DFT results

[r²SCAN] titanium platinum silicide (Ti₃Pt₄Si₄) (C2/m), As atom occupying a Si lattice site (next to 6 Pt and 3 Ti), substituted fraction x = 1/12: average DOS within approximately ±0.4 eV of the Fermi level = 0.489 states/eV per atom
[GGA-PBEsol] Ba3Ag3AuIn2 (Cm): average DOS within approximately ±0.4 eV of the Fermi level = 0.661 states/eV per atom, mixing enthalpy with respect to C2/m Ba₃Au₄In₂ and C2/m Ba₃Ag₄In₂ = -6.108 meV/atom